Calculated properties

With GGA-PBEsol, we obtain for Ni2InBi3 in P4_2/mcm, no. 132 an elastic modulus C33 of 158.2 GPa, an elastic modulus C44 of 11.28 GPa, a maximum phonon frequency at Γ (simulation cell) of 137.7 cm⁻¹, a ν (Hill average) of 0.378, a longitudinal sound speed in the polycrystalline material of 3.266 km/s and an aggregate shear-wave velocity V_S of 1.446 km/s.

Calculations on the neutral Vac_V defect in TiV2MoO10 in P4, no. 75 (simulation box of 28 atoms) with GGA-PBEsol yield a M_tot per cell of 1 μB.

Calculations on the neutral V_Zn defect (6-fold site) in NiZn2O4 in Imma, no. 74 (relative to the pure elements, supercell of 28 atoms) with LDA (remark: doubtful: it includes the strain energy of another functional's geometry) yield an E_form of 5.43 eV.

With HSE, we obtain for the neutral N_i defect in Sc4InC2S in P-6m2, no. 187 (simulation box of 32 atoms) a density of states within about 0.4 eV of the Fermi energy of 0.202 states/eV per atom.

With GGA-PBEsol, we obtain for Sc4Pd4SnPb in P4/m, no. 83 a density of states within about 0.4 eV of the Fermi energy of 0.515 states/eV per atom, a Hill shear modulus of 37.47 GPa, a Hill-averaged Young's modulus of 101.0 GPa, a maximum phonon frequency at Γ (simulation cell) of 239.1 cm⁻¹, an alloy formation enthalpy from the P4/mbm parent compounds Sc2Pd2Sn and Sc2Pd2Pb of -0.682 meV atom⁻¹ and a ν (Hill average) of 0.347.

Calculations on stannite Cu2HgGeTe4 in I-42m with PET-OMat-S (machine-learned potential) yield an elastic modulus C44 of 25.93 GPa, a maximum phonon frequency at Γ (simulation cell) of 212.3 cm⁻¹, a ν (Hill average) of 0.322, a longitudinal sound speed in the polycrystalline material of 3.314 km/s, an aggregate shear-wave velocity V_S of 1.698 km/s and a Debye characteristic temperature from elastic data of 183.1 K.

With HSE, we obtain for the neutral In_Bi defect in CuIn2Bi2 in C2/c, no. 15 (simulation box of 30 atoms) a density of states within about 0.4 eV of the Fermi energy of 0.358 states/eV per atom.

With HSE, we obtain for In3P2Sb in Cmc2_1, no. 36 a calculated direct band gap of 0.606 eV.

Calculations on the (100) surface plane of Cd3Zn2Se2Te3 in Imm2, no. 44 (8.7 Å thin film) with HISS yield an electron affinity χ of 3.59 eV.

With HSE, we obtain for the (010) surface of IrCoNiAl3 in Amm2 (4.1 Å film) (remark: doubtful: it includes the strain energy of another functional's geometry) a surface energy γ of 1.96 J m⁻².

Calculations on the Ga_Al defect in HfRuCoAl in F-43m, no. 216 (substitution level 1/8) with LDA (remark: doubtful: it includes the strain energy of another functional's geometry) yield a ΔE_sub of 0.43 eV.

With LDA, we obtain for a sheet of SnGeTe2 in Pmc21 (1 layer) (remark: doubtful) an IP of 4.35 eV.

Calculations on the (100) surface plane of TiAlN in I-4m2, no. 119 (6.2 Å thin film) with HSE yield a calculated bandgap energy of 0.00 eV.

With MACE-MPA-0 (machine-learned potential), we obtain for WRu2 in I4_1/amd, no. 141 a Hill shear modulus of 133.5 GPa, a Hill-averaged Young's modulus of 350.9 GPa, an elastic modulus C11 of 465.9 GPa, an elastic modulus C12 of 240.8 GPa, an elastic modulus C13 of 234.2 GPa and an elastic modulus C33 of 487.2 GPa.

Calculations on the (100) surface of YIrSi3 in I4mm (6.2 Å film) with HSE yield a calculated bandgap energy of 0.00 eV.

Calculations on InAlPSb in P2221 with MGGAC yield a calculated largest energy gap near the Fermi level of 1.180 eV and a calculated E_LUMO − E_HOMO of 1.180 eV.